I-42m Cu2CdGeSe4(001) on Pnma SrSnO3(010) by r²SCAN+rVV10 with HSE06 band edges → band offset VBM(Cu2CdGeSe4) − VBM(SrSnO3) 1.42 eV, band offset CBM(Cu2CdGeSe4) − CBM(SrSnO3) -1.33 eV
TeO3(11-20)/InP(110) heterojunction by r²SCAN+rVV10 with HSE06 band edges → band offset VBM(TeO3) − VBM(InP) -2.52 eV, band offset CBM(TeO3) − CBM(InP) -0.75 eV
Cmcm Ta3N5(110) on P6/mmm Li3N(10-10) by r²SCAN+rVV10 with HSE06 band edges → band offset VBM(Ta3N5) − VBM(Li3N) -0.63 eV, band offset CBM(Ta3N5) − CBM(Li3N) -0.40 eV
R-3m CdCN2(01-12) on I4/mmm Ca4As2O(001) by r²SCAN+rVV10 with HSE06 band edges → band offset VBM(CdCN2) − VBM(Ca4As2O) -1.66 eV, band offset CBM(CdCN2) − CBM(Ca4As2O) 0.08 eV
GaAs(110)/Sb2S3(100) heterojunction by r²SCAN+rVV10 with HSE06 band edges → band offset VBM(GaAs) − VBM(Sb2S3) 1.48 eV, band offset CBM(GaAs) − CBM(Sb2S3) 1.00 eV
LaCuOSe(102)/AlAs(110) heterojunction by r²SCAN+rVV10 with HSE06 band edges → band offset VBM(LaCuOSe) − VBM(AlAs) -0.04 eV, band offset CBM(LaCuOSe) − CBM(AlAs) 0.61 eV
Sr2Sn(100)/Cs2SnCl6(100) heterojunction by r²SCAN+rVV10 with HSE06 band edges → band offset VBM(Sr2Sn) − VBM(Cs2SnCl6) 2.91 eV, band offset CBM(Sr2Sn) − CBM(Cs2SnCl6) -0.49 eV
F-43m BeTe(100) on P42/mnm MgF2(100) by r²SCAN+rVV10 with HSE06 band edges → band offset VBM(BeTe) − VBM(MgF2) 7.25 eV, band offset CBM(BeTe) − CBM(MgF2) 0.00 eV
AgGaTe2(101)/AgInSe2(101) heterojunction, lattice match 2 by r²SCAN+rVV10 (remark: not checked against measurements) → band offset VBM(AgGaTe2) − VBM(AgInSe2) 0.53 eV, band offset CBM(AgGaTe2) − CBM(AgInSe2) 0.80 eV
InNbO4(110)/SiC(110) [F-43m] heterojunction by r²SCAN+rVV10 with HSE06 band edges → band offset VBM(InNbO4) − VBM(SiC) -2.28 eV, band offset CBM(InNbO4) − CBM(SiC) 0.36 eV
hexagonal CuAlO2(11-20)/ScAlN2(100) [wurtzite (11-20)] heterojunction by r²SCAN+rVV10 with HSE06 band edges → band offset VBM(CuAlO2) − VBM(ScAlN2) 0.15 eV, band offset CBM(CuAlO2) − CBM(ScAlN2) -0.55 eV
Ca4Bi2O(001)/GeSe(100) heterojunction by r²SCAN+rVV10 with HSE06 band edges → band offset VBM(Ca4Bi2O) − VBM(GeSe) 1.28 eV, band offset CBM(Ca4Bi2O) − CBM(GeSe) 0.87 eV